CaRuAl2 [P4/mmm, #123]
functional: SOGGA11
lowest optical phonon frequency at Γ (imaginary shown as negative): 127.1 1/cm

TaMoC2 [R3m, #160]
functional: SevenNet-0 (machine-learned potential)
lowest optical phonon frequency at Γ (imaginary shown as negative): 100.5 1/cm

Sn3Si2Ge [Imm2, #44], biaxially strained by -1% in the (001) plane
functional: LAK
calculated band-gap energy: 0.77 eV

TaZnNi [P63/mmc, #194]
functional: PET-OMat-S (machine-learned potential)
heat of formation: -0.15 eV atom⁻¹

NbSTe [P3m1, #156], in the VSTe lattice
functional: PBEsol
near-Fermi-level density of states (DOS, window half-width ≈ 0.2 eV): 0.792 states/eV per atom

AgPtNiZn [I-4m2], on the lattice of MgPtNiZn
functional: HSE06
magnetization M: 0.22 Bohr magnetons per atom

L10 VIr [P4/mmm]
functional: HSE06
heat of formation: -0.59 eV atom⁻¹

Fr2KScI6 [Fm-3m, #225]
functional: HSE06
calculated band-gap energy: 3.53 eV

Ti3MoIr2 [Cmmm, #65]
functional: MACE-MPA-0 (machine-learned potential)
heat of formation: -0.73 eV atom⁻¹

HgP2 [P63/mmc]
functional: BEEF-vdW
remark: doubtful: it relaxed to a cell whose proportions differ from the given one's by over 8%
lowest optical phonon frequency at Γ (imaginary shown as negative): 13.12 1/cm

Y3PdZn2 [P4/mmm]
functional: PET-OMat-S (machine-learned potential)
modulus of rigidity (Hill average): 31.56 GPa
Young's modulus (Voigt–Reuss–Hill average): 81.74 GPa
elastic constant C11: 104.7 GPa
elastic constant C12: 51.41 GPa
elastic constant C13: 46.85 GPa
elastic constant C33: 99.44 GPa

CuIn3As2Se2 [P-4m2, #115]
functional: HSE06
heat of formation: -0.47 eV atom⁻¹